DFT results

* Al2Fe15Nd2 [R-3m]: DFT-PBE length of lattice vector a 8.442 Å, cell parameter along the c axis 12.63 Å